Computed values

[DFT-HSE06] AgBa2InTe4 (I-42m, no. 121): theoretical least direct gap = 1.90 eV
[r²SCAN+U+rVV10 fit to orders, mean field] RbCoO2 (I-42d, no. 122): mean-field Néel temperature by the fit to orders = 1134 K